DFT results

crystal; symmetry; method; result
V₆CuAl₅; Immm, no. 71; r2SCAN; net moment 0.00 μB/atom
Fe3Zn22; C2/m; r2SCAN; "electrons per atom (filled shells, Fe 3d) 7.2; band centre from the Fermi level (filled shells, Fe 3d) -2.18 eV; electrons per atom (filled shells, Zn 3d) 10; band centre from the Fermi level (filled shells, Zn 3d) -7.74 eV"